Computed values

Mo7Mn (space group P4/mmm)
functional: TASK
remark: doubtful
total magnetic moment per atom: 0.29 μB/atom

filled skutterudite Fe4CaSb12
functional: r2SCAN
total magnetic moment per atom: 0.12 μB/atom

Al8AgNi6Co (space group Cmmm)
functional: optB88-vdW
total magnetic moment per atom: 0.01 μB/atom

L21 AlFeNi2
functional: WC
total magnetic moment per atom: 0.81 μB/atom

Ni4RhFe (space group Amm2)
functional: LDA
total magnetic moment per atom: 1.01 μB/atom

RhCoCl6 (space group R-3)
functional: PBEsol
total magnetic moment per atom: 0.48 μB/atom

IrRbCsCl4Br2 (space group I-4m2), +3.6% biaxial strain in the (001) plane
functional: r2SCAN
total magnetic moment per atom: 0.11 μB/atom

zincblende MnTe, -0.75% biaxial strain in the (111) plane
functional: LDA
total magnetic moment per atom: 2.24 μB/atom

VCa6SO7 (space group F-43m)
functional: MS-PBEl
total magnetic moment per atom: 0.07 μB/atom

Mn2O3 (space group R-3)
functional: r2SCAN
total magnetic moment per atom: 1.60 μB/atom

Pd5RhCo10 (space group C222)
functional: r2SCAN
remark: doubtful
total magnetic moment per atom: 1.37 μB/atom

BiNiF5 (space group C2/c), spins up-down-up-down
functional: HSE06
total magnetic moment per atom: 0.00 μB/atom

CaCuO2 (space group Pmmn)
functional: r2SCAN
total magnetic moment per atom: 0.25 μB/atom

CdFeMn (space group Pnma), on the lattice of MnFeGa
functional: PBEsol
remark: doubtful
total magnetic moment per atom: 0.24 μB/atom

VPt7 (space group Fm-3m), at 4 GPa
functional: LDA
remark: doubtful
total magnetic moment per atom: 0.13 μB/atom

Al2Fe3Ge (space group P-3m1), on the lattice of Fe3Al2Si
functional: PBEsol+SOC
total magnetic moment per atom: 0.15 μB/atom